With r2SCAN with HSE06 band edges, we obtain for the MoIr3–zinc oxide (000-1) interface (remark: this method failed its lab check) an n-type Schottky barrier height of -0.48 eV and a p-type Schottky barrier height of 2.98 eV.